adsorbate-free Ru(0001), surface Ru atom (bonded to 9 Ru, and to O of the adsorbate; level with the adsorbate-free surface's top heavy atom; one of 2 alike) beside intact adsorbed benzaldehyde, coverage 0.99 per nm² by PBEsol ΔSCF on r²SCAN+rVV10 geometries (remark: its lab check passed, but had no case like this) => core-level Ru 3d5/2 binding energy (from the Fermi level, calibrated to one measured line) 279.72 eV, core-level Ru 3d5/2 binding-energy shift (relative to the substrate's own line) -0.28 eV